DFT results

orthorhombic TaIrB3 (space group Cmcm, orthorhombic); DFT (r2SCAN); states at Fermi level with spin-orbit coupling 0.24 per eV per atom; cohesive energy with spin-orbit coupling 6.96 eV/atom
hexagonal CeMgTl (space group P-62m, hexagonal); DFT (r2SCAN); states at Fermi level with spin-orbit coupling 0.09 per eV per atom
Pb4Os6O19 (space group I23); DFT (r2SCAN); states at Fermi level with spin-orbit coupling 0.23 per eV per atom
orthorhombic Ti6Pd5Au (space group Immm, orthorhombic); DFT (r2SCAN); states at Fermi level with spin-orbit coupling 0.77 per eV per atom